Simulation summary

r2SCAN+D3(BJ) gives Cs2CaCd2S4 in C2/m an orientationally averaged effective hole mass (harmonic average) of 0.904 m_e.

HSE06 gives the (100) surface of CaAl2Te4 in I422 (16.0 Å film) an IP of 6.14 eV.

HSEsol predicts that MoMn2Si in C2/m has a density of states within about 0.4 eV of the Fermi energy of 0.170 states/eV per atom, an isotropic shear modulus μ (Hill approximation) of 176.1 GPa, an aggregate Young's modulus Y (VRH) of 442.3 GPa, a C11 of 509.9 GPa, a C12 of 220.5 GPa and a C13 of 171.7 GPa.

r2SCAN predicts that a Si atom occupying a C lattice site in rhombohedral MgHf2C in R-3m, #166 (1 in 13) has a unit-cell parameter a of 3.304 Å, a unit cell dimension c of 23.31 Å, an average nearest-neighbor distance at the 6-coordinate dopant site of 2.481 Å and a lattice volume change on a per-atom basis of 1.850 %.

MN12-SX predicts that a neutral Ga vacancy in hexagonal CaYPd4Ga2 in P-6m2, #187 (32-atom cell) has a density of states within about 0.4 eV of the Fermi energy of 0.372 states/eV per atom.

r2SCAN gives a neutral Al vacancy in trigonal Hf3Au2CuAl3 in P31m, #157 (27-atom cell, from the pure elements) an energy of formation of 2.40 eV.

SevenNet-l3i5+D3(BJ) (machine-learned potential) predicts that trigonal RbNaPtC6N6 in P312, #149 has a speed of sound (shear waves, polycrystal) of 1.536 km/s and an elastic-constant Debye temperature T_D of 189.6 K.

PBEsol gives Pb4TeSO10 in Cm an average electron effective mass of 0.53 m_e.

LDA gives monoclinic HgB24P10As10Sb5 in C2, #5 (remark: doubtful) a largest local spin magnetic moment μ_spin of 0.077 μB.

HSE06 predicts that the (110) surface of HfZrGe2 in Pmc21 (9.4 Å film) (remark: doubtful: it includes the strain energy of another functional's geometry) has a surface formation energy of 1.87 J/m^2.

LDA gives orthorhombic TiMoGe4 in Pmn21, #31 (remark: doubtful: it includes the strain energy of another functional's geometry) an alloy formation enthalpy from the Pnma parent compounds TiGe2 and MoGe2 of 53.78 meV atom⁻¹.

HSE06 gives rhombohedral MgLa2MnO6 (11-20) in R-3, #148 (5.5 Å film) a total magnetic moment per atom of 0.30 μ_B/atom.

SevenNet-0 (machine-learned potential) predicts that Mn substituting for Fe in FeAl3Si2 in I4cm (1 in 4) has a substitution energy of 0.35 eV.

LDA gives Cu substituting for Ni in MoPtNi4 in F-43m (1 in 16) (remark: doubtful: it includes the strain energy of another functional's geometry) a substitution energy of 0.42 eV.

vdW-DF-cx gives a neutral Co vacancy in tetragonal BaMg2LaCo in P4/mmm, #123 (30-atom cell, from the pure elements) (remark: doubtful: it includes the strain energy of another functional's geometry) an energy of formation of -0.04 eV.

r2SCAN gives the (11-20) surface of ilmenite-type ZnSnO3 in R-3 (8.0 Å film) a surface formation energy of 1.34 J/m^2.